hexagonal Zr2CdN in P6_3/mmc, #194, NM calculation by r²SCAN → ΔEf -1.07 eV/atom
La2Si3O9 in P-1 by r²SCAN → ΔEf -3.25 eV/atom